Compound; Case; Theory; Remark; Result
a free-standing (011) film of 8 cation layers cut from antipolar orthorhombic (Pbca) ZrO2; indexed on a 10.1 × 5.3 × 5.1 Å cell, bare; r²SCAN+rVV10; "not checked against measurements; the k-mesh can miss a band edge"; "ionisation energy (mean of both faces) 6.64 eV; χ (mean of both faces) 2.49 eV; calculated Eg (counting any surface states) 4.15 eV"
slab model of the orthorhombic Pca21 HfO2 (001) surface (free-standing, 8 cation layers); polarization along c, 1 OH⁻ adsorbed on the positive surface and 1 H⁺ on the negative surface per 26 Å² cell; one-shot HSE06 on r²SCAN+rVV10 orbitals and geometries; "this method missed its lab check; sensitive to the arrangement of H; the k-mesh can miss a band edge"; "bulk-referenced ionization potential of the positively polarized surface 7.74 eV; ionization energy (IE) from the bulk VBM at the face with negative polarization charge 7.45 eV"